Simulation summary

HSE06 predicts that CuMg2GaS4 in I-42m has a calculated minimum direct energy gap of 2.98 eV, a calculated band gap including spin-orbit coupling of 2.97 eV, a ρ_calc of 3.09 g/cm^3 and a ΔE vs. competing phases of 25 meV/atom. r2SCAN+U predicts that VNaK2OF5 in I4mm has a G-modulus of 30 GPa and a Young modulus of 76 GPa. r2SCAN+rVV10 gives BiRbS2 in R-3m a maximum directional lattice thermal conductivity at 300 K from the Boltzmann transport equation with r2SCAN of 1.81 W/(m K). r²SCAN gives LaMg5Ga2 in Immm a G-modulus of 34 GPa and a Young modulus of 83 GPa. r2SCAN+rVV10 predicts that MgZrBi in P4/nmm has a heat of formation of -0.45 eV per atom. r²SCAN predicts that the Co2Si3 (11-23) surface in P63/mmc (spin-unpolarized) has a surface energy per unit area of 1.87 J/m^2. Eliashberg theory (on r2SCAN's linear response, with PBEsol's spin-orbit correction) predicts that Ir5Y2P2 in P4/mmm has a Sommerfeld coefficient γ (r2SCAN, SOC-corrected where applicable) of 7.40 mJ/(mol K²), a T_c (anisotropic Eliashberg, r2SCAN, any SOC correction included) of 0.0 K, a λ of 0.19, a T_c (isotropic Migdal–Eliashberg) of 0.0 K, a product λ⟨ω²⟩ of EPC constant and mean square phonon frequency in r2SCAN, with any SOC correction of 116 meV² and a logarithmic average phonon frequency ω_log in r2SCAN, including any spin-orbit correction of 18.4 meV. r²SCAN gives Mn3Si in I4/mmm a bulk modulus B_0 of 151 GPa.